Simulation summary

Compound  Space group  Case  Functional  Result
Zr4TiC4N  Imm2  -  r²SCAN  density of states within about 0.4 eV of the Fermi level 0.166 states/eV per atom; energy of mixing from Ti5C4N and Zr5C4N in the Immm structure 39.11 meV/atom
Fe1 In5 Sc1  No. 47  Cr substitutional on Fe, 1 in every 4 substituted  HSE  density of states within about 0.4 eV of the Fermi level 0.343 states/eV per atom; spin polarisation near the Fermi level -5.44 %; net spin moment of the cell 1.665 μB; largest spin moment on one atom 3.938 μB
La1 Mg5 Y2  No. 139  neutral interstitial B atom, 40-atom simulation cell  HISS  density of states within about 0.4 eV of the Fermi level 0.492 states/eV per atom
C3 Ge4 Si7  No. 1  Ga substitutional on Si (site 6 of 7), 1 in every 14 substituted  HISS  density of states within about 0.4 eV of the Fermi level 0.055 states/eV per atom